Calculated properties

HfZrO4 (Pc), N on O's site next to W on Hf's site, polar orthorhombic phase, Hf and Zr in alternate (001) planes, charge -1, spin 1, on the O site with 2 Hf and 2 Zr at a mean 2.19 Å, about C1 symmetry | HSE | integrated spin density summed over all Hf sites: 0.03 electrons | integrated spin density summed over all N sites: 0.07 electrons | integrated spin density summed over all O sites: 0.33 electrons | integrated spin density summed over all W sites: 1.50 electrons | integrated spin density summed over all Zr sites: 0.07 electrons
monoclinic HfO2 (P21/c), Re on Hf's site, charge +2, spin 1/2, about C1 symmetry | r2SCAN on HSE06 geometries | integrated spin density summed over all Hf sites: 0.03 electrons | integrated spin density summed over all O sites: 0.24 electrons | integrated spin density summed over all Re sites: 0.74 electrons